{"formula": "(10-11) ScCr6Ge6 surface", "sg": "No. 191", "case": "film thickness 11.5 Å", "xc": "r²SCAN", "remark": "doubtful: the cells may be in different spin or electronic states, so their differences needn't come from the stated change", "surface energy [J/m²]": 1.8}
{"formula": "Sr2Rh3PtGa4", "sg": "No. 115", "case": "zinc on the gallium site (site 2 of 3), 1/16 substitution", "xc": "r²SCAN", "substitution energy [eV]": 0.5}
{"formula": "SrLaRh2N2", "sg": "No. 115", "case": "neutral interstitial nitrogen, 24 atoms per supercell", "xc": "r²SCAN", "largest shift of a host atom [Å]": 0.146}
{"formula": "Fe5CoPd4", "sg": "Pmmm", "xc": "r²SCAN", "density of states within about 0.4 eV of the Fermi level [states/eV per atom]": 0.724, "spin polarisation near the Fermi level [%]": -65.97, "largest spin moment on one atom [μB]": 3.316}
{"formula": "CaHgSn", "sg": "P63mc", "case": "(10-10) surface, 4.2 Å film", "xc": "GGA-PBEsol", "surface energy [J/m²]": 0.9}
{"formula": "MgSnFeF6", "sg": "No. 5", "xc": "GGA-PBEsol", "remark": "without LO-TO splitting", "highest zone-center phonon [cm⁻¹]": 433}
{"formula": "Ta6NbWC8", "sg": "Immm", "case": "neutral Ta vacancy (site 1 of 3), 32-atom cell, from the pure elements", "xc": "PET-OMat-S (machine-learned potential)", "formation energy [eV]": 3.4}
{"formula": "Pd2Ag2Al", "sg": "No. 139", "xc": "PET-OMAD-S (machine-learned potential)", "formation energy [eV per atom]": -0.5}